First-principles data

Compound, Space group, System, Functional, Result
phenacite-type germanium nitride, -, "substitutional Si on the N site (Si_N) (site 2 of 2), 1 in every 16 substituted", r²SCAN, lattice constant a 8.307 Å; lattice constant c 3.068 Å; mean distance from the doped site to its 3 nearest neighbours 2.156 Å; change in volume per atom 5.926 %
RbScSe2O6, P63mc, "substitutional S on the O site (S_O) (4-fold site), 1 in every 24 substituted", HSE06, lattice constant a 5.659 Å; lattice constant c 13.07 Å; mean distance from the doped site to its nearest neighbour 2.141 Å; change in volume per atom 4.229 %
ScAsO3, R3m, "substitutional Sn on the As site (Sn_As), 1 in every 7 substituted", r²SCAN, lattice constant a 5.772 Å; lattice constant c 7.619 Å; mean distance from the doped site to its 3 nearest neighbours 2.044 Å; change in volume per atom 0.247 %
GaPS3Se, P1, -, r²SCAN, lattice constant a 5.602 Å; lattice constant b 5.707 Å; lattice constant c 5.930 Å; density 3.212 g/cm³; mean distance to the nearest neighbour 2.117 Å; mean distance from Ga to its 4 nearest neighbours 2.331 Å
BaPd2Cu3, P6/mmm, "Ag substituting for Pd, 1 in 12", r²SCAN, lattice constant a 5.421 Å; lattice constant c 4.187 Å; mean distance from the doped site to its 6 nearest neighbours 2.640 Å; change in volume per atom 0.588 %
Ti2CuSn, P4/mmm, "substitutional Au on the Cu site (Au_Cu), 1 in every 8 substituted", r²SCAN, lattice constant a 3.996 Å; lattice constant c 4.158 Å; mean distance from the doped site to its 12 nearest neighbours 2.901 Å; change in volume per atom 1.026 %
TiPdGe, P31m, "substitutional Cr on the Ti site (Cr_Ti), 1 in every 9 substituted", r²SCAN, lattice constant a 6.575 Å; lattice constant c 3.738 Å; mean distance from the doped site to its 11 nearest neighbours 2.853 Å; change in volume per atom 0.074 %
Rb2ThAg2Se4, C2/m, -, r²SCAN, lattice constant a 15.72 Å; lattice constant b 4.341 Å; lattice constant c 8.225 Å
Hf23WO6, C2, -, PBEsol, lattice constant a 11.88 Å; lattice constant b 11.03 Å; lattice constant c 8.102 Å
ruthenium (Ru), -, "substitutional Cu atom (Cu_Ru), 4.17% Cu doping, +1.6% biaxial strain in the (0001) plane", PBEsol, lattice constant a 2.732 Å; lattice constant c 4.199 Å; mean distance from the doped site to its 12 nearest neighbours 2.685 Å; change in volume per atom -0.242 %
Ba5Ga2Sb, Fmmm, "substitutional La on the Ba site (La_Ba) (4-fold site), 1 in every 20 substituted", r²SCAN, lattice constant a 12.27 Å; lattice constant b 12.30 Å; lattice constant c 16.90 Å; mean distance from the doped site to its 4 nearest neighbours 3.378 Å; change in volume per atom -1.045 %
Sc5AgSe8, I-4m2, "substitutional Lu on the Sc site (Lu_Sc) (4-fold site), 1 in every 10 substituted", PBEsol, lattice constant a 7.898 Å; lattice constant c 11.15 Å; mean distance from the doped site to its 4 nearest neighbours 2.645 Å; change in volume per atom 1.005 %
MgCd2Sn3O6, P1, "In substituting for Cd (site 1 of 2), 1 in 4", r²SCAN+D3(BJ), lattice constant a 5.477 Å; lattice constant b 5.584 Å; lattice constant c 7.718 Å; mean distance from the doped site to its 4 nearest neighbours 2.191 Å; change in volume per atom 1.679 %
Ge10Si5C, Pm, -, r²SCAN, lattice constant a 6.663 Å; lattice constant b 3.839 Å; lattice constant c 12.72 Å
mercury sulfide (HgS), P42/mnm, -, r²SCAN, lattice constant a 7.200 Å; lattice constant c 4.220 Å
Pb6SnS7, R-3, "Cl substituting for S (next to 6 Pb), 1 in 28", r²SCAN, lattice constant a 11.17 Å; lattice constant c 10.33 Å; mean distance from the doped site to its 6 nearest neighbours 3.137 Å; change in volume per atom 0.720 %
Cs2PbCrCl6, I4/m, "substitutional Sb on the Pb site (Sb_Pb), 1 in every 4 substituted", PBEsol, lattice constant a 7.427 Å; lattice constant c 10.50 Å; mean distance from the doped site to its 6 nearest neighbours 2.715 Å; change in volume per atom -0.623 %
D022 Pd3In, -, "substitutional Lu on the Pd site (Lu_Pd) (site 1 of 2), 6.67% Lu substitution", r²SCAN, lattice constant a 4.147 Å; lattice constant c 7.635 Å; mean distance from the doped site to its 12 nearest neighbours 2.874 Å; change in volume per atom 2.697 %
ZrSe2I2, P-1, -, HSE06+D3, lattice constant a 7.306 Å; lattice constant b 7.345 Å; lattice constant c 7.984 Å; density 5.037 g/cm³; mean distance to the nearest neighbour 2.650 Å; mean distance from Zr to its 9 nearest neighbours 2.931 Å
Zr2AgS4, I41/amd, -, r²SCAN, lattice constant a 7.569 Å; lattice constant c 10.76 Å
Ta4Nb3C7, R-3m, "substitutional Ti on the Ta site (Ti_Ta) (site 1 of 2), 25% Ti substitution", r²SCAN, lattice constant a 3.150 Å; lattice constant c 53.99 Å; mean distance from the doped site to its 6 nearest neighbours 2.198 Å; change in volume per atom -1.159 %
Sn2WMo2S10, P1, "In substituting for Sn, 1 in 4", r²SCAN+rVV10, lattice constant a 5.699 Å; lattice constant b 6.436 Å; lattice constant c 9.125 Å; mean distance from the doped site to its 6 nearest neighbours 2.646 Å; change in volume per atom -0.178 %
GeS2, I-42d, "Au substituting for Ge, 1 in 10", r²SCAN, lattice constant a 5.888 Å; lattice constant c 8.476 Å; mean distance from the doped site to its 4 nearest neighbours 2.347 Å; change in volume per atom 1.676 %
WPt2, Immm, "Ca substituting for Pt, 5.56% Ca", r²SCAN, lattice constant a 2.774 Å; lattice constant b 3.987 Å; lattice constant c 8.379 Å; mean distance from the doped site to its 12 nearest neighbours 2.841 Å; change in volume per atom 1.859 %
antiperovskite Ca3GeN, -, "substitutional Pb on the Ge site (Pb_Ge), 1 in every 8 substituted", r²SCAN, lattice constant a 4.805 Å; mean distance from the doped site to its 12 nearest neighbours 3.462 Å; change in volume per atom 0.831 %
FeCoPdNi, P4mm, "Mn substituting for Fe, 1 in 8", r²SCAN, lattice constant a 2.606 Å; lattice constant c 7.245 Å; mean distance from the doped site to its 12 nearest neighbours 2.631 Å; change in volume per atom 0.969 %
La2ZnCrO6, R-3, "Ga substituting for Zn, 1 in 4", r²SCAN, lattice constant a 5.558 Å; lattice constant c 13.31 Å; mean distance from the doped site to its 6 nearest neighbours 1.980 Å; change in volume per atom -0.165 %
Li4BaAs2, R-3m, "substitutional Te on the As site (Te_As), 1 in every 14 substituted", r²SCAN, lattice constant a 4.479 Å; lattice constant c 25.27 Å; mean distance from the doped site to its 7 nearest neighbours 2.862 Å; change in volume per atom 1.087 %
In5AlN5As, P1, "substitutional Ga on the In site (Ga_In) (site 3 of 5), 1 in every 10 substituted", r²SCAN, lattice constant a 3.509 Å; lattice constant b 6.187 Å; lattice constant c 9.535 Å; mean distance from the doped site to its 4 nearest neighbours 2.102 Å; change in volume per atom -2.053 %
BaIrIn4, Pmma, "substitutional Pb on the In site (Pb_In) (next to 2 Ir), 1 in every 16 substituted", r²SCAN, lattice constant a 8.689 Å; lattice constant b 4.453 Å; lattice constant c 8.007 Å; mean distance from the doped site to its 2 nearest neighbours 2.649 Å; change in volume per atom 0.581 %
Ge2SiC, Pm, "In substituting for Si (next to 3 C), 1 in 6", r²SCAN, lattice constant a 6.381 Å; lattice constant b 3.530 Å; lattice constant c 8.791 Å; mean distance from the doped site to its 3 nearest neighbours 2.254 Å; change in volume per atom 3.379 %
ScCo2NiC, P4/mmm, -, PBEsol, lattice constant a 3.752 Å; lattice constant c 3.847 Å